When rhombohedral Ti<sub>2</sub>Fe<sub>3</sub>Sn<sub>2</sub> (R3m, #160) is calculated with r²SCAN + spin-orbit coupling, the magnetic anisotropy constant is 1.10 MJ/m³ and the magnetic anisotropy energy is 0.26 meV per magnetic atom. When rhombohedral Sr<sub>2</sub>BN<sub>2</sub>Br (R-3m, #166) (for T = 600 K) is calculated with DFT (r2SCAN), the lattice thermal conductivity within one 100 nm grain (a) is 3.0 W/(m K), the lattice thermal conductivity within one 100 nm grain (b) is 3.0 W/(m K) and the lattice thermal conductivity within one 100 nm grain (c) is 1.4 W/(m K). We ran DFT (r2SCAN) on orthorhombic HgV<sub>2</sub>O<sub>6</sub> (mercury(II) metavanadate) (Pbca, #61) and found that its field gradient Vzz (Hg) is -49.6 ×10²¹ V/m², its field gradient's asymmetry (Hg) is 0.35, its quadrupole coupling size (Hg) is 464 MHz and its highest NQR line (Hg) is 237 MHz. When hexagonal La<sub>2</sub>PtSi<sub>3</sub> (P6/mmm, #191) is calculated with DFT (r2SCAN), the field gradient Vzz (Pt) is 30.6 ×10²¹ V/m², the field gradient's asymmetry (Pt) is 0.00 and the field gradient's asymmetry (Si) is 0.08. When the 197Au Mössbauer spectrum of monoclinic C<sub>16</sub>H<sub>13</sub>AuCl<sub>4</sub>N<sub>2</sub> (Pc, #7) is calculated with r²SCAN+rVV10, the quadrupole splitting (Au) is -0.13 mm/s, the field gradient Vzz (Au) is -1.20 ×10²¹ V/m² and the field gradient's asymmetry (Au) is 0.52. We ran DFT (r2SCAN) on Ba3Zn (P4/mmm) and found that its plasma frequency is 2.28 eV, its rms Fermi velocity is 3.44 ×10⁵ m/s, its resistivity times mean free path is 35.6 ×10⁻¹⁶ Ω m², its lowest plasma frequency is 0.98 eV, its highest plasma frequency is 2.70 eV and its resistivity times mean free path along best axis is 26.2 ×10⁻¹⁶ Ω m². We ran DFT (r2SCAN) on trigonal Fe<sub>7</sub>GaAl<sub>4</sub> (P-3m1, #164) and found that its plasma frequency is 5.37 eV, its rms Fermi velocity is 5.42 ×10⁵ m/s, its resistivity times mean free path is 12.4 ×10⁻¹⁶ Ω m², its lowest plasma frequency is 4.63 eV, its highest plasma frequency is 5.71 eV and its resistivity times mean free path along best axis is 11.2 ×10⁻¹⁶ Ω m². When trigonal YMnInBr<sub>6</sub> (P-31c, #163) is calculated with r²SCAN + spin-orbit coupling, the orbital moments (spins along c, Mn) is 0.013 μB and the orbital moments (spins along [1 −1 0], Mn) is 0.012 μB. We ran DFT (r2SCAN) on Cr2IrC (P63/mmc) and found that its Curie Weiss temperature is -681 K. When monoclinic Sr<sub>3</sub>TiTa<sub>2</sub>O<sub>9</sub> (C2/m, #12) is calculated with r²SCAN+U, the energy above hull is 23 meV/atom. We ran DFT (r2SCAN) on monoclinic Ba<sub>8</sub>Mg<sub>2</sub>Au (C2/m, #12) and found that its quadrupole coupling size (Au) is 170 MHz and its highest NQR line (Au) is 87.4 MHz. We ran DFT (r2SCAN) on orthorhombic UO<sub>2</sub>Cl<sub>2</sub> (uranyl chloride) (Pnma, #62) (for T = 300 K) and found that its frequency below which heat is carried (50%) is 40 cm-1 and its frequency below which heat is carried (90%) is 221 cm-1. When hexagonal CeHBrCl (P6<sub>3</sub>mc, #186) is calculated with r²SCAN+rVV10, the electrons per atom (filled shells, Ce 5d) is 1.7, the electrons per atom (filled shells, Ce 4f) is 1.2, the band centre from the valence band top (filled shells, Ce 4f) is -0.35 eV, the electrons per atom (filled shells, H 1s) is 1.1, the band centre from the valence band top (filled shells, H 1s) is -3.39 eV and the electrons per atom (filled shells, Br 4p) is 5.3. We ran DFT (r2SCAN) on tetragonal LiBaAgGeS<sub>4</sub> (I-4, #82) and found that its rms displacement at 298 K (Li, c) is 0.178 Å, its rms displacement at 298 K (Li, perpendicular to c) is 0.134 Å, its rms displacement at 298 K (Ag, c) is 0.218 Å, its rms displacement at 298 K (Ag, perpendicular to c) is 0.139 Å, its rms displacement at 298 K (Ba, c) is 0.102 Å and its rms displacement at 298 K (Ba, perpendicular to c) is 0.108 Å. When monoclinic KHgSnBr<sub>5</sub> (C2/c, #15) is calculated with r²SCAN+rVV10, the quadrupole coupling size (Hg) is 91.9 MHz and the highest NQR line (Hg) is 47.5 MHz. When monoclinic CaCoN<sub>3</sub> (C2/m, #12) is calculated with DFT (r2SCAN), the rms displacement at 298 K (Ca, a) is 0.106 Å, the rms displacement at 298 K (Ca, b) is 0.098 Å, the rms displacement at 298 K (Ca, c) is 0.095 Å, the rms displacement at 298 K (Co, a) is 0.087 Å, the rms displacement at 298 K (Co, b) is 0.134 Å and the rms displacement at 298 K (Co, c) is 0.075 Å. We ran r²SCAN + spin-orbit coupling on FeCoRhIr (Pmmm) and found that its orbital moments (spins along [0 3 −2], Fe) is 0.074 μB and its orbital moments (spins along [0 3 −2], Co) is 0.080 μB. We ran DFT (r2SCAN) on MgIr2Ga3 (Cmmm) and found that its field gradient Vzz (Ir) is -10.4 ×10²¹ V/m² and its field gradient's asymmetry (Ir) is 0.10. We ran DFT (r2SCAN) on the 193Ir Mössbauer spectrum of Zr3Ir2PdZnGa2 (Amm2) and found that its quadrupole splitting (Ir) is 6.11 mm/s, its field gradient Vzz (Ir) is 39.6 ×10²¹ V/m² and its field gradient's asymmetry (Ir) is 0.02. When hexagonal Er<sub>2</sub>Co<sub>7</sub>B<sub>3</sub> (P6/mmm, #191) is calculated with DFT (r2SCAN), the resistivity times mean free path along worst axis is 31.5 ×10⁻¹⁶ Ω m² and the spin polarisation of current is 24 %. When monoclinic PbAu<sub>3</sub>O<sub>6</sub> (C2/m, #12) is calculated with DFT (r2SCAN), the theoretical band gap with spin-orbit coupling is 0.00 eV. When CaScZrPt2 (I-4m2) is calculated with DFT (r2SCAN), the field gradient Vzz (Pt) is -22.4 ×10²¹ V/m² and the field gradient's asymmetry (Pt) is 0.07. When the 193Ir Mössbauer spectrum of orthorhombic Ca<sub>2</sub>IrB<sub>10</sub> (Pbam, #55) is calculated with DFT (r2SCAN), the quadrupole splitting (Ir) is -4.90 mm/s, the field gradient Vzz (Ir) is -28.4 ×10²¹ V/m² and the field gradient's asymmetry (Ir) is 0.86. When a Te<sub>Ge</sub> center in trigonal SrGeTeO<sub>6</sub> (P312, #149) is calculated with r²SCAN with HSE06 band edges (remark: further charges may be stable), the transition level above valence band (+2/0) is 3.20 eV and the transition level below conduction band (+2/0) is 1.93 eV.